Simulation summary

r²SCAN+rVV10 run on amorphous Si57Ca43 oxynitride with 31% N (remark: a learned potential made the glass) finished: 300 K min. thermal conductivity (Cahill-Pohl) = 1.1 W/(m K), high-temperature limit of the Cahill-Pohl minimum thermal conductivity = 1.4 W/(m K), longitudinal acoustic velocity = 6.63 km s⁻¹, transverse speed of sound = 3.61 km s⁻¹
HSE run on amorphous Zr2Al2O7, interstitial C, mean over sites (remark: this method missed its lab check; a learned potential made the glass; only 2 of 6 sites gave a value) finished: unrelaxed charge transition level from E_VBM, +2 → +1 in the +2 geometry = 5.07 eV, vertical trap depth below the conduction band edge for q = +2 → +1 = 0.43 eV